Within LDA, Al<sub>2</sub>CS (space group R3m, rhombohedral) (-1% [11-20] uniaxial strain) (remark: without LO-TO splitting) is found to have a highest-frequency Γ mode without LO–TO splitting of 751 cm^-1.